{"formula": "Cd5Hg2STe6", "sg": "Cm", "case": "-2.4% biaxial strain in the (001) plane", "xc": "DFT (r2SCAN)", "calculated band gap [eV]": 0.5}
{"formula": "Ge3Sn2SeTe4", "sg": "Imm2", "xc": "DFT (PBEsol)", "atomic volume [A^3/atom]": 27}
{"formula": "C5FeO5", "sg": "C2/c", "xc": "LAK", "calculated band gap [eV]": 3.8}
{"formula": "wurtzite gallium arsenide", "sg": "P6_3mc", "xc": "DFT (PBEsol)", "orientationally averaged effective hole mass (harmonic average) [m0]": 0.080, "measured": "GaAs (zinc blende, F-43m): hole mass 0.5 m_e"}
{"formula": "Pt2Ni", "sg": "P-3m1", "xc": "SOGGA11", "net magnetic moment μ [μ_B/atom]": 0.5}
{"formula": "Co4PtCu", "sg": "Pmm2", "xc": "DFT (r2SCAN)", "net magnetic moment μ [μ_B/atom]": 1.3}
{"formula": "Y2Mn2Ga2Si", "sg": "C2/m", "xc": "DFT (r2SCAN)", "D_calc [g/cc]": 5.912, "mean nearest-neighbour distance [Å]": 2.440, "unit-cell parameter a [Å]": 10.80, "b lattice parameter [Å]": 4.019, "cell length c [Å]": 7.248, "cell angle beta (conventional cell) [°]": 125.6}
{"formula": "Eu2CuH6", "sg": "P-3m1", "xc": "PBEsol+U+SOC", "calculated band gap [eV]": 0.0}
{"formula": "TaNb2Ni2Al7", "sg": "Cm", "xc": "DFT (r2SCAN)", "mean density of states in a window of roughly ±0.4 eV centred on EF [states/eV per atom]": 0.570}
{"formula": "N-niobium pentoxide", "case": "-3.6% biaxial strain in the (001) plane, other dimensions held", "xc": "hybrid DFT (HSE06)", "calculated band gap [eV]": 3.4, "measured": "unstrained Nb2O5 (phase not stated): band gap 3.4 eV (approximate)"}
{"formula": "Ni2CoGe", "sg": "F-43m", "xc": "DFT (r2SCAN)", "calculated band gap [eV]": 0.0}
{"formula": "Lu2Ni4InSi3", "sg": "P-4m2", "xc": "hybrid DFT (HSE06)", "mean density of states in a window of roughly ±0.2 eV centred on EF [states/eV per atom]": 0.355}